Computed values

amorphous SiOₓ with x = 1.75 (modelled as Si40O70), one HF molecule, at one cell's lowest site, centred 2.53 Å from the nearest atom of the undisturbed glass, closest contact H to O 1.64 Å | r²SCAN on r²SCAN+rVV10 geometries (remark: not checked against measurements; the glass is a bond-switching model) | solution energy (relative to the free gas, negative if bound) -0.43 eV
Mo3Si (trimolybdenum silicide) in Pm-3n, point defect Au_Si, element-rich limits at μi = μi(pure element) or where a vacancy formation energy reaches zero, other compounds neglected | PBEsol on r²SCAN geometries (remark: not checked against measurements) | Au impurity formation energy in the Mo-rich limit, referenced to bulk Au 0.49 eV | Au impurity formation energy in the Si-rich limit, referenced to bulk Au 1.97 eV
additional potassium atom in the amorphous W39Si23N38 matrix, geometry-optimized from the largest cavities, site average | r2SCAN (remark: not checked against measurements; a learned potential made the glass; the glass settled further at some sites) | solution energy referenced to bulk K 0.39 eV
IrSi in Pnma, interstitial Cr | RPBE on r²SCAN geometries (remark: not checked against measurements) | solution energy of Cr relative to bulk Cr 1.73 eV